Relaxed structures from a DFT study of interstitial Ag at the 30° Shockley partial in Ge (Fd-3m)

They can include metastable forms and reference structures, such as a clean host or a free molecule. Learned potentials proposed many of the starting structures, and made any amorphous part.

The defect in the perfect supercell (AgGe576, charge +1), relaxed in r2SCAN:
577
Lattice="20.8635 -19.6703 0 20.8635 19.6703 0 0 0 16.0607" pbc="T T T"
Ge 20.865 -17.207 -0.001
Ge 23.183 -16.39 -0.001
Ge 16.227 -13.931 -0.001
Ge 23.18 -13.933 -0.001
Ge 18.545 -13.113 -0.001
Ge 25.498 -13.114 -0.001
Ge 11.592 -10.654 -0.001
Ge 18.544 -10.655 -0.001
Ge 25.494 -10.656 -0.001
Ge 13.91 -9.835 -0.001
Ge 20.862 -9.836 -0.001
Ge 27.811 -9.836 0.001
Ge 13.91 -7.378 -0.001
Ge 20.861 -7.379 -0.001
Ge 27.805 -7.377 0.001
Ge 9.277 -6.557 -0.001
Ge 16.227 -6.559 -0.001
Ge 23.177 -6.558 -0.001
Ge 30.119 -6.551 0.001
Ge 9.275 -4.1 -0.001
Ge 16.228 -4.101 -0.001
Ge 23.18 -4.1 -0.001
Ge 30.129 -4.093 0
Ge 37.093 -4.067 0.001
Ge 4.643 -3.277 -0.001
Ge 11.592 -3.282 -0.001
Ge 18.546 -3.283 -0.001
Ge 25.496 -3.278 -0.001
Ge 32.443 -3.265 0.001
Ge 4.639 -0.819 -0.001
Ge 11.591 -0.824 -0.001
Ge 18.547 -0.826 -0.001
Ge 25.499 -0.82 -0.001
Ge 32.451 -0.807 0.001
Ge 39.413 -0.809 0
Ge 0.005 0.006 0
Ge 6.956 -0.002 -0.001
Ge 13.909 -0.008 -0.001
Ge 20.864 -0.004 -0.001
Ge 27.816 0.002 -0.001
Ge 34.77 0.007 0.001
Ge 13.908 2.45 0.001
Ge 6.952 2.455 -0.001
Ge 20.867 2.454 -0.001
Ge 27.818 2.46 -0.001
Ge 34.772 2.465 -0.001
Ge 9.27 3.271 0
Ge 16.232 3.254 0.005
Ge 23.183 3.276 -0.001
Ge 30.135 3.282 -0.001
Ge 37.091 3.282 -0.001
Ge 9.264 5.729 0
Ge 16.243 5.709 0.023
Ge 23.186 5.734 0
Ge 30.137 5.74 -0.001
Ge 11.582 6.544 0.005
Ge 18.556 6.543 0.002
Ge 25.503 6.556 -0.001
Ge 32.455 6.558 -0.001
Ge 11.562 9.002 0.001
Ge 18.564 9.002 0.022
Ge 25.506 9.014 -0.001
Ge 13.885 9.8 0.038
Ge 20.879 9.829 0.002
Ge 27.822 9.836 -0.001
Ge 20.894 12.288 0.023
Ge 27.823 12.293 -0.001
Ge 16.252 13.148 0.038
Ge 23.206 13.117 0.005
Ge 23.189 15.575 0.001
Ge 18.554 16.404 0.005
Ge 13.842 12.341 0.113
Ge 19.705 -16.389 2.007
Ge 19.704 -13.932 2.007
Ge 26.655 -13.936 2.007
Ge 15.068 -13.112 2.006
Ge 22.022 -13.114 2.007
Ge 15.068 -10.655 2.006
Ge 22.02 -10.656 2.006
Ge 28.965 -10.659 2.01
Ge 10.434 -9.835 2.006
Ge 17.386 -9.836 2.006
Ge 24.336 -9.836 2.007
Ge 31.283 -9.841 2.014
Ge 10.435 -7.377 2.006
Ge 17.385 -7.378 2.006
Ge 24.334 -7.378 2.007
Ge 31.258 -7.383 2.015
Ge 12.752 -6.558 2.006
Ge 19.702 -6.559 2.006
Ge 26.649 -6.555 2.008
Ge 5.8 -4.098 2.007
Ge 12.751 -4.101 2.007
Ge 19.704 -4.102 2.006
Ge 26.654 -4.097 2.007
Ge 33.606 -4.061 2.015
Ge 8.117 -3.279 2.007
Ge 15.069 -3.283 2.007
Ge 22.021 -3.28 2.006
Ge 28.971 -3.274 2.008
Ge 35.933 -3.265 2.014
Ge 1.162 -0.817 2.007
Ge 8.115 -0.821 2.007
Ge 15.069 -0.825 2.007
Ge 22.023 -0.822 2.006
Ge 28.974 -0.816 2.007
Ge 35.931 -0.807 2.01
Ge 3.48 0.001 2.007
Ge 10.433 -0.004 2.007
Ge 17.389 -0.012 2.009
Ge 24.34 -0.001 2.006
Ge 31.291 0.008 2.008
Ge 38.252 0.006 2.008
Ge 17.392 2.444 2.013
Ge 3.477 2.459 2.007
Ge 10.431 2.454 2.007
Ge 24.342 2.457 2.006
Ge 31.294 2.465 2.007
Ge 38.25 2.464 2.007
Ge 5.795 3.276 2.007
Ge 12.749 3.271 2.008
Ge 19.708 3.27 2.008
Ge 26.659 3.279 2.006
Ge 33.612 3.283 2.007
Ge 12.748 5.729 2.01
Ge 19.712 5.727 2.012
Ge 26.662 5.737 2.006
Ge 33.614 5.74 2.006
Ge 15.067 6.543 2.015
Ge 8.109 6.553 2.008
Ge 22.028 6.553 2.008
Ge 28.978 6.559 2.006
Ge 15.081 9.001 2.028
Ge 22.034 9.011 2.012
Ge 28.98 9.016 2.006
Ge 17.394 9.83 2.016
Ge 24.35 9.834 2.008
Ge 17.404 12.286 2.028
Ge 24.356 12.293 2.013
Ge 19.717 13.119 2.015
Ge 26.67 13.115 2.009
Ge 19.711 15.577 2.01
Ge 22.029 16.395 2.008
Ge 33.552 -6.513 2.101
Ge 20.864 -17.21 4.014
Ge 23.182 -16.392 4.014
Ge 16.227 -13.931 4.014
Ge 23.179 -13.934 4.014
Ge 18.545 -13.113 4.014
Ge 25.497 -13.115 4.015
Ge 11.593 -10.654 4.014
Ge 18.544 -10.655 4.014
Ge 25.493 -10.657 4.015
Ge 13.91 -9.835 4.014
Ge 20.861 -9.836 4.014
Ge 27.809 -9.836 4.017
Ge 13.911 -7.378 4.014
Ge 20.859 -7.379 4.013
Ge 27.802 -7.378 4.018
Ge 9.279 -6.557 4.015
Ge 16.228 -6.559 4.014
Ge 23.175 -6.558 4.013
Ge 30.115 -6.552 4.024
Ge 9.276 -4.099 4.014
Ge 16.228 -4.102 4.014
Ge 23.179 -4.1 4.014
Ge 30.129 -4.093 4.016
Ge 37.094 -4.092 4.017
Ge 4.641 -3.277 4.014
Ge 11.593 -3.281 4.014
Ge 18.546 -3.284 4.015
Ge 25.495 -3.277 4.014
Ge 32.443 -3.26 4.025
Ge 4.638 -0.82 4.014
Ge 11.592 -0.823 4.014
Ge 18.548 -0.828 4.016
Ge 25.498 -0.819 4.014
Ge 32.45 -0.804 4.018
Ge 39.411 -0.815 4.015
Ge 0.002 0.002 4.015
Ge 6.956 -0.001 4.014
Ge 13.91 -0.005 4.014
Ge 20.865 -0.005 4.015
Ge 27.815 0.003 4.014
Ge 34.77 0.009 4.017
Ge 6.954 2.457 4.014
Ge 13.911 2.453 4.015
Ge 20.868 2.453 4.015
Ge 27.818 2.461 4.013
Ge 34.772 2.466 4.015
Ge 9.272 3.275 4.014
Ge 16.229 3.268 4.016
Ge 23.184 3.276 4.014
Ge 30.134 3.284 4.013
Ge 37.091 3.282 4.015
Ge 9.269 5.733 4.015
Ge 16.233 5.726 4.018
Ge 23.187 5.734 4.015
Ge 30.137 5.741 4.013
Ge 18.549 6.55 4.016
Ge 11.588 6.552 4.016
Ge 25.504 6.556 4.014
Ge 32.455 6.559 4.014
Ge 11.586 9.01 4.017
Ge 18.555 9.008 4.021
Ge 25.507 9.014 4.015
Ge 13.905 9.828 4.021
Ge 20.871 9.834 4.016
Ge 27.823 9.836 4.015
Ge 13.918 12.287 4.036
Ge 20.876 12.292 4.019
Ge 27.826 12.294 4.016
Ge 16.232 13.12 4.021
Ge 23.192 13.115 4.016
Ge 23.187 15.573 4.015
Ge 18.549 16.397 4.016
Ge 19.704 -16.391 6.022
Ge 19.703 -13.933 6.022
Ge 26.656 -13.935 6.021
Ge 15.068 -13.112 6.022
Ge 22.021 -13.114 6.022
Ge 15.068 -10.654 6.022
Ge 22.018 -10.657 6.022
Ge 28.971 -10.658 6.022
Ge 10.435 -9.835 6.021
Ge 17.386 -9.836 6.022
Ge 24.334 -9.836 6.022
Ge 31.288 -9.837 6.021
Ge 10.437 -7.377 6.021
Ge 17.386 -7.378 6.021
Ge 24.33 -7.378 6.021
Ge 31.287 -7.378 6.022
Ge 12.754 -6.558 6.021
Ge 19.703 -6.56 6.021
Ge 26.643 -6.555 6.022
Ge 33.603 -6.549 6.02
Ge 5.8 -4.098 6.021
Ge 12.752 -4.1 6.021
Ge 19.705 -4.104 6.021
Ge 26.652 -4.097 6.022
Ge 33.612 -4.09 6.022
Ge 8.117 -3.279 6.021
Ge 15.069 -3.282 6.021
Ge 22.021 -3.281 6.022
Ge 28.969 -3.273 6.022
Ge 35.93 -3.271 6.021
Ge 1.161 -0.818 6.021
Ge 8.115 -0.821 6.021
Ge 15.07 -0.824 6.021
Ge 22.024 -0.824 6.021
Ge 28.973 -0.815 6.022
Ge 35.932 -0.813 6.022
Ge 3.479 0.001 6.021
Ge 10.433 -0.003 6.021
Ge 17.388 -0.008 6.021
Ge 24.34 -0.001 6.022
Ge 31.288 0.014 6.022
Ge 38.25 0.004 6.022
Ge 17.391 2.45 6.021
Ge 3.477 2.458 6.021
Ge 10.432 2.455 6.021
Ge 24.343 2.457 6.021
Ge 31.293 2.469 6.021
Ge 38.25 2.462 6.022
Ge 5.795 3.277 6.021
Ge 12.75 3.273 6.021
Ge 19.707 3.272 6.022
Ge 26.66 3.279 6.021
Ge 33.612 3.284 6.022
Ge 12.75 5.731 6.021
Ge 19.711 5.731 6.022
Ge 26.663 5.736 6.021
Ge 33.614 5.741 6.022
Ge 15.069 6.549 6.022
Ge 8.11 6.554 6.021
Ge 22.027 6.554 6.022
Ge 28.979 6.559 6.021
Ge 15.072 9.008 6.022
Ge 22.031 9.012 6.022
Ge 28.982 9.016 6.021
Ge 17.388 9.833 6.022
Ge 24.347 9.835 6.022
Ge 17.394 12.292 6.022
Ge 24.35 12.293 6.021
Ge 19.712 13.116 6.022
Ge 26.667 13.114 6.021
Ge 19.709 15.574 6.022
Ge 22.027 16.394 6.021
Ge 20.864 -17.21 8.029
Ge 23.182 -16.392 8.029
Ge 16.227 -13.931 8.029
Ge 23.179 -13.934 8.029
Ge 18.545 -13.113 8.029
Ge 25.497 -13.115 8.029
Ge 11.593 -10.654 8.029
Ge 18.544 -10.655 8.029
Ge 25.493 -10.657 8.028
Ge 13.91 -9.835 8.029
Ge 20.861 -9.836 8.029
Ge 27.809 -9.836 8.027
Ge 13.911 -7.378 8.029
Ge 20.86 -7.379 8.03
Ge 27.801 -7.378 8.025
Ge 9.279 -6.557 8.028
Ge 16.228 -6.559 8.029
Ge 23.175 -6.558 8.03
Ge 30.115 -6.552 8.019
Ge 9.276 -4.099 8.029
Ge 16.228 -4.102 8.029
Ge 23.179 -4.1 8.03
Ge 30.129 -4.093 8.028
Ge 37.094 -4.092 8.026
Ge 4.641 -3.277 8.028
Ge 11.593 -3.281 8.029
Ge 18.546 -3.285 8.028
Ge 25.495 -3.277 8.03
Ge 32.443 -3.26 8.019
Ge 4.638 -0.82 8.029
Ge 11.592 -0.823 8.028
Ge 18.549 -0.828 8.027
Ge 25.498 -0.819 8.03
Ge 32.45 -0.804 8.025
Ge 39.411 -0.815 8.028
Ge 0.002 0.002 8.029
Ge 6.956 -0.001 8.029
Ge 13.91 -0.005 8.028
Ge 20.865 -0.005 8.029
Ge 27.815 0.003 8.03
Ge 34.77 0.008 8.027
Ge 6.954 2.457 8.029
Ge 13.911 2.452 8.028
Ge 20.868 2.453 8.027
Ge 27.818 2.461 8.029
Ge 34.772 2.466 8.028
Ge 9.272 3.275 8.028
Ge 16.23 3.268 8.027
Ge 23.184 3.275 8.029
Ge 30.134 3.284 8.03
Ge 37.091 3.282 8.029
Ge 9.269 5.733 8.028
Ge 16.233 5.726 8.024
Ge 23.187 5.734 8.028
Ge 30.137 5.741 8.03
Ge 18.549 6.55 8.028
Ge 11.588 6.551 8.027
Ge 25.504 6.556 8.029
Ge 32.455 6.559 8.029
Ge 11.586 9.01 8.026
Ge 18.555 9.008 8.023
Ge 25.507 9.014 8.027
Ge 13.904 9.828 8.023
Ge 20.871 9.834 8.028
Ge 27.823 9.836 8.028
Ge 13.918 12.287 8.005
Ge 20.876 12.292 8.025
Ge 27.827 12.294 8.027
Ge 16.232 13.12 8.023
Ge 23.192 13.115 8.027
Ge 23.187 15.573 8.028
Ge 18.549 16.397 8.027
Ge 33.552 -6.513 9.94
Ge 19.705 -16.39 10.036
Ge 19.704 -13.932 10.037
Ge 26.655 -13.936 10.036
Ge 15.068 -13.112 10.037
Ge 22.021 -13.114 10.037
Ge 15.068 -10.655 10.037
Ge 22.02 -10.656 10.037
Ge 28.965 -10.659 10.034
Ge 10.434 -9.835 10.037
Ge 17.386 -9.836 10.037
Ge 24.337 -9.836 10.036
Ge 31.283 -9.841 10.029
Ge 10.435 -7.377 10.037
Ge 17.386 -7.378 10.037
Ge 24.334 -7.378 10.036
Ge 31.258 -7.382 10.028
Ge 12.752 -6.558 10.037
Ge 19.702 -6.559 10.037
Ge 26.649 -6.556 10.035
Ge 5.8 -4.098 10.035
Ge 12.751 -4.101 10.036
Ge 19.704 -4.102 10.037
Ge 26.654 -4.098 10.037
Ge 33.606 -4.061 10.028
Ge 8.118 -3.279 10.036
Ge 15.069 -3.283 10.036
Ge 22.021 -3.28 10.037
Ge 28.971 -3.274 10.036
Ge 35.933 -3.265 10.029
Ge 1.162 -0.817 10.036
Ge 8.115 -0.821 10.036
Ge 15.069 -0.825 10.035
Ge 22.023 -0.823 10.037
Ge 28.975 -0.816 10.037
Ge 35.931 -0.808 10.034
Ge 3.48 0.001 10.036
Ge 10.433 -0.004 10.036
Ge 17.389 -0.012 10.034
Ge 24.34 -0.001 10.037
Ge 31.291 0.008 10.035
Ge 38.251 0.006 10.035
Ge 17.393 2.443 10.03
Ge 3.477 2.459 10.036
Ge 10.431 2.454 10.036
Ge 24.342 2.457 10.037
Ge 31.294 2.465 10.036
Ge 38.25 2.464 10.036
Ge 5.795 3.277 10.036
Ge 12.749 3.27 10.035
Ge 19.708 3.269 10.035
Ge 26.659 3.279 10.037
Ge 33.612 3.282 10.036
Ge 12.748 5.729 10.033
Ge 19.712 5.727 10.031
Ge 26.662 5.737 10.037
Ge 33.614 5.74 10.037
Ge 15.067 6.543 10.028
Ge 8.109 6.553 10.035
Ge 22.029 6.553 10.035
Ge 28.978 6.559 10.037
Ge 15.081 9.001 10.016
Ge 22.034 9.011 10.031
Ge 28.98 9.016 10.037
Ge 17.394 9.83 10.028
Ge 24.35 9.835 10.035
Ge 17.404 12.286 10.016
Ge 24.357 12.293 10.03
Ge 19.717 13.119 10.028
Ge 26.671 13.115 10.034
Ge 19.711 15.577 10.033
Ge 22.029 16.395 10.035
Ge 13.842 12.341 11.931
Ge 20.865 -17.207 12.044
Ge 23.183 -16.39 12.044
Ge 16.227 -13.931 12.044
Ge 23.18 -13.933 12.044
Ge 18.545 -13.113 12.044
Ge 25.498 -13.114 12.044
Ge 11.592 -10.654 12.044
Ge 18.544 -10.655 12.044
Ge 25.494 -10.656 12.044
Ge 13.91 -9.835 12.044
Ge 20.862 -9.836 12.044
Ge 27.811 -9.836 12.043
Ge 13.91 -7.378 12.044
Ge 20.861 -7.379 12.044
Ge 27.805 -7.378 12.043
Ge 9.277 -6.557 12.044
Ge 16.227 -6.559 12.044
Ge 23.178 -6.558 12.044
Ge 30.12 -6.551 12.043
Ge 9.275 -4.1 12.044
Ge 16.228 -4.101 12.044
Ge 23.18 -4.1 12.044
Ge 30.128 -4.093 12.044
Ge 37.093 -4.066 12.043
Ge 4.643 -3.277 12.043
Ge 11.592 -3.282 12.044
Ge 18.546 -3.283 12.044
Ge 25.496 -3.278 12.044
Ge 32.443 -3.265 12.043
Ge 4.639 -0.819 12.043
Ge 11.591 -0.825 12.043
Ge 18.547 -0.826 12.044
Ge 25.499 -0.82 12.044
Ge 32.451 -0.808 12.043
Ge 39.413 -0.809 12.043
Ge 0.005 0.006 12.043
Ge 6.956 -0.002 12.043
Ge 13.909 -0.008 12.043
Ge 20.864 -0.004 12.044
Ge 27.816 0.002 12.044
Ge 34.771 0.007 12.043
Ge 13.909 2.449 12.041
Ge 6.952 2.455 12.044
Ge 20.867 2.454 12.043
Ge 27.818 2.46 12.044
Ge 34.772 2.465 12.044
Ge 9.27 3.271 12.043
Ge 16.232 3.253 12.037
Ge 23.183 3.276 12.044
Ge 30.135 3.282 12.044
Ge 37.091 3.281 12.044
Ge 9.264 5.729 12.043
Ge 16.244 5.708 12.02
Ge 23.186 5.734 12.043
Ge 30.137 5.74 12.044
Ge 11.583 6.544 12.038
Ge 18.556 6.544 12.041
Ge 25.503 6.556 12.044
Ge 32.455 6.558 12.044
Ge 11.562 9.002 12.043
Ge 18.564 9.002 12.023
Ge 25.506 9.014 12.043
Ge 13.884 9.801 12.005
Ge 20.879 9.829 12.041
Ge 27.822 9.836 12.044
Ge 20.896 12.287 12.019
Ge 27.824 12.293 12.044
Ge 16.251 13.149 12.006
Ge 23.207 13.117 12.037
Ge 23.189 15.575 12.041
Ge 18.554 16.404 12.038
Ge 19.706 -16.389 14.052
Ge 19.704 -13.932 14.052
Ge 26.655 -13.935 14.052
Ge 15.068 -13.112 14.052
Ge 22.022 -13.113 14.052
Ge 15.068 -10.655 14.052
Ge 22.02 -10.656 14.052
Ge 28.964 -10.66 14.052
Ge 10.434 -9.835 14.052
Ge 17.386 -9.836 14.052
Ge 24.337 -9.836 14.052
Ge 31.28 -9.84 14.052
Ge 10.435 -7.377 14.052
Ge 17.386 -7.378 14.052
Ge 24.335 -7.378 14.052
Ge 31.265 -7.384 14.052
Ge 12.752 -6.558 14.052
Ge 19.703 -6.559 14.052
Ge 26.651 -6.556 14.052
Ge 33.565 -6.523 14.051
Ge 5.798 -4.099 14.052
Ge 12.751 -4.1 14.052
Ge 19.704 -4.102 14.052
Ge 26.654 -4.098 14.052
Ge 33.61 -4.067 14.052
Ge 8.116 -3.281 14.052
Ge 15.069 -3.282 14.052
Ge 22.021 -3.28 14.052
Ge 28.971 -3.274 14.052
Ge 35.931 -3.262 14.052
Ge 1.167 -0.808 14.052
Ge 8.112 -0.825 14.052
Ge 15.069 -0.825 14.052
Ge 22.023 -0.823 14.052
Ge 28.975 -0.816 14.052
Ge 35.932 -0.805 14.052
Ge 3.485 0.005 14.052
Ge 10.43 -0.01 14.052
Ge 17.388 -0.009 14.052
Ge 24.34 -0.001 14.052
Ge 31.291 0.007 14.052
Ge 38.253 0.006 14.052
Ge 10.424 2.446 14.052
Ge 17.391 2.449 14.052
Ge 3.479 2.462 14.052
Ge 24.342 2.457 14.052
Ge 31.294 2.465 14.052
Ge 38.251 2.464 14.052
Ge 5.796 3.278 14.052
Ge 12.743 3.255 14.052
Ge 19.708 3.271 14.052
Ge 26.659 3.279 14.052
Ge 33.613 3.282 14.052
Ge 12.722 5.71 14.052
Ge 19.712 5.729 14.052
Ge 26.661 5.737 14.052
Ge 33.614 5.74 14.052
Ge 15.069 6.428 14.051
Ge 8.11 6.553 14.052
Ge 22.029 6.552 14.052
Ge 28.978 6.558 14.052
Ge 15.069 8.87 14.052
Ge 22.033 9.01 14.052
Ge 28.98 9.016 14.052
Ge 17.435 9.8 14.053
Ge 24.349 9.834 14.052
Ag 15.071 11.472 14.054
Ge 17.524 12.341 14.052
Ge 24.351 12.292 14.052
Ge 26.667 13.114 14.052
Ge 19.827 13.155 14.051
Ge 19.72 15.607 14.052
Ge 22.042 16.407 14.052
